Task: estimate the vdW-DF-cx result for C2 Ta1 Zr1 (P3m1, No. 156).
Answer: near-Fermi-level density of states (DOS, window half-width ≈ 0.4 eV) 0.270 states/eV per atom

Q: What does LDA (VWN) give for 1T-TiTe2 (P-3m1)?
A: The near-Fermi-level density of states (DOS, window half-width ≈ 0.4 eV) is 0.555 states/eV per atom.

Task: estimate the r2SCAN result for a neutral Sc vacancy in Y2ScAu2 (P4/mbm) (30-atom cell).
Answer: near-Fermi-level density of states (DOS, window half-width ≈ 0.4 eV) 1.019 states/eV per atom

Task: estimate the r2SCAN result for a substitutional Ge impurity at the O site (GeO) (3-fold site) in Ca1 Cu2 O3 (Pmmn, No. 59) (1-in-24 replacement).
Answer: near-Fermi-level density of states (DOS, window half-width ≈ 0.4 eV) 0.261 states/eV per atom

Task: estimate the HSE06 result for Se substituting for Te in Sc2GeTe (R3m) (1 in 7).
Answer: near-Fermi-level density of states (DOS, window half-width ≈ 0.4 eV) 0.162 states/eV per atom

Q: What does r2SCAN give for a neutral vacancy on the Nb sublattice (VNb) (site 4 of 7) in Nb15 Ta1 (Cmmm, No. 65) (periodic cell with 32 atoms)?
A: The near-Fermi-level density of states (DOS, window half-width ≈ 0.4 eV) is 1.317 states/eV per atom.

Task: estimate the PBEsol result for a substitutional Mn impurity at the Cu site (MnCu) (site 3 of 3) in Cu5 Pt2 Zn1 (Pbam, No. 55) (1-in-20 replacement).
Answer: near-Fermi-level density of states (DOS, window half-width ≈ 0.4 eV) 0.271 states/eV per atom, spin polarization around the Fermi energy -4.87 %, net spin magnetisation per cell 4.389 μB and maximum spin magnetic moment on a single atom 3.705 μB

Task: estimate the optB88-vdW result for Pd1 Se1 Te1 (P2₁/m, No. 11).
Answer: near-Fermi-level density of states (DOS, window half-width ≈ 0.4 eV) 0.445 states/eV per atom

Q: What does r2SCAN give for a substitutional Ge impurity at the Ga site (GeGa) (site 3 of 3) in Ca2 Cu3 Ga4 Zn1 (P4̄m2, No. 115) (1-in-16 replacement) (remark: doubtful: the cells may differ in a second way, such as a distortion that only some of them made, so their differences needn't come from the stated change)?
A: The near-Fermi-level density of states (DOS, window half-width ≈ 0.4 eV) is 0.376 states/eV per atom.

Task: estimate the WC result for Hf substituting for Zr (14-fold site) in Zr9Mo4O3 (P63/mmc) (1 in 18).
Answer: near-Fermi-level density of states (DOS, window half-width ≈ 0.4 eV) 0.699 states/eV per atom

Task: estimate the PBEsol result for Cd2 Hg4 Mg2 Se5 Te3 (I4mm, No. 107).
Answer: near-Fermi-level density of states (DOS, window half-width ≈ 0.4 eV) 0.381 states/eV per atom

Q: What does LDA give for a neutral Nb-on-Ti antisite defect (NbTi) (next to 6 N) in C1 N3 Nb2 Ti2 (P4/mmm, No. 123) (periodic cell with 32 atoms)?
A: The near-Fermi-level density of states (DOS, window half-width ≈ 0.4 eV) is 0.444 states/eV per atom.

Task: estimate the TM result for a substitutional vanadium impurity at the Nb site in Nb2 Ni1 Si2 (Immm, No. 71) (V doping level: 25%).
Answer: near-Fermi-level density of states (DOS, window half-width ≈ 0.4 eV) 0.406 states/eV per atom

Q: What does HSE06 give for Hf5 In2 (P1̄, No. 2)?
A: The near-Fermi-level density of states (DOS, window half-width ≈ 0.4 eV) is 0.679 states/eV per atom.

Q: What does LDA give for a neutral Mg vacancy in MgLaZnIn2 (I-4m2) (25-atom cell)?
A: The near-Fermi-level density of states (DOS, window half-width ≈ 0.4 eV) is 0.443 states/eV per atom.

Task: estimate the LDA result for a neutral vacancy on the N sublattice (VN) (site 2 of 3) in N6 Ti1 Zr5 (P3̄m1, No. 164) (periodic cell with 36 atoms).
Answer: near-Fermi-level density of states (DOS, window half-width ≈ 0.4 eV) 0.365 states/eV per atom

Q: What does MVS give for Fe3 Ir13 (Amm2, No. 38)?
A: The near-Fermi-level density of states (DOS, window half-width ≈ 0.4 eV) is 0.818 states/eV per atom, the spin polarization around the Fermi energy is -4.71 % and the maximum spin magnetic moment on a single atom is 3.282 μB.

Task: estimate the r²SCAN+SOC result for As substituting for Sn in AuCu5Sn6 (R-3) (1 in 12).
Answer: near-Fermi-level density of states (DOS, window half-width ≈ 0.4 eV) 0.332 states/eV per atom

Q: What does PBEsol give for BaSrCo3O5 (Imm2)?
A: The near-Fermi-level density of states (DOS, window half-width ≈ 0.4 eV) is 0.823 states/eV per atom, the spin polarization around the Fermi energy is -64.67 %, the maximum spin magnetic moment on a single atom is 2.234 μB and the mixing energy relative to Sr₂Co₃O₅ and Ba₂Co₃O₅ in the Immm structure is 14.01 meV/atom.

Q: What does HSEsol give for Cu1 Ni1 Si2 Zr1 (I4̄m2, No. 119)?
A: The near-Fermi-level density of states (DOS, window half-width ≈ 0.4 eV) is 0.213 states/eV per atom.

Q: What does PBEsol give for PtNiPb2O6 (R3) (remark: not the ground state)?
A: The near-Fermi-level density of states (DOS, window half-width ≈ 0.4 eV) is 0.472 states/eV per atom, the spin polarization around the Fermi energy is -5.79 % and the maximum spin magnetic moment on a single atom is 1.190 μB.

Q: What does r2SCAN give for a substitutional Pb impurity at the Sb site (PbSb) in Sb2 Ta1 Zr5 (C2/c, No. 15) (1-in-8 replacement)?
A: The near-Fermi-level density of states (DOS, window half-width ≈ 0.4 eV) is 0.795 states/eV per atom.

Task: estimate the HSE06 result for a substitutional Co impurity at the Pd site (CoPd) in Ca1 Ge2 Pd1 Pt1 (I4̄m2, No. 119) (1-in-5 replacement).
Answer: near-Fermi-level density of states (DOS, window half-width ≈ 0.4 eV) 0.380 states/eV per atom, spin polarization around the Fermi energy 1.87 %, net spin magnetisation per cell 1.956 μB and maximum spin magnetic moment on a single atom 1.900 μB

Q: What does HSE06 give for Pd1 Sn1 Zr1 (Pnma, No. 62)?
A: The near-Fermi-level density of states (DOS, window half-width ≈ 0.4 eV) is 0.540 states/eV per atom.

Q: What does r2SCAN give for Mn substituting for Nb (5-fold site) in γ-Nb4N3 (I4/mmm) (1 in 20)?
A: The near-Fermi-level density of states (DOS, window half-width ≈ 0.4 eV) is 0.391 states/eV per atom, the spin polarization around the Fermi energy is 1.21 %, the net spin magnetisation per cell is 3.79 μB and the maximum spin magnetic moment on a single atom is 3.887 μB.

Task: estimate the rSCAN result for a neutral Ti vacancy (next to 8 Ge and 4 Ti) in HfTi3Ge4 (Pmmm) (32-atom cell).
Answer: near-Fermi-level density of states (DOS, window half-width ≈ 0.4 eV) 0.546 states/eV per atom

Q: What does r²SCAN+SOC give for Nb2 Pd9 Y1 (P4/mmm, No. 123)?
A: The near-Fermi-level density of states (DOS, window half-width ≈ 0.4 eV) is 0.864 states/eV per atom.

Task: estimate the PBEsol result for Pt substituting for Pd (next to 10 Pd and 2 V) in VPd8 (I4/mmm) (1 in 24).
Answer: near-Fermi-level density of states (DOS, window half-width ≈ 0.4 eV) 1.032 states/eV per atom

Task: estimate the HSE06 result for Bi1 Ge1 Y1 (Cmcm, No. 63) (remark: doubtful).
Answer: near-Fermi-level density of states (DOS, window half-width ≈ 0.4 eV) 0.294 states/eV per atom

Task: estimate the r²SCAN-L result for Zr4InTe8 (R-3m).
Answer: near-Fermi-level density of states (DOS, window half-width ≈ 0.4 eV) 0.422 states/eV per atom

Q: What does r2SCAN give for a neutral vacancy on the Mg sublattice (VMg) in Mg1 Rh2 Si1 (Cmcm, No. 63) (periodic cell with 24 atoms)?
A: The near-Fermi-level density of states (DOS, window half-width ≈ 0.4 eV) is 0.530 states/eV per atom.

Task: estimate the HSE06 result for Sc5PS4 (Immm).
Answer: near-Fermi-level density of states (DOS, window half-width ≈ 0.4 eV) 0.393 states/eV per atom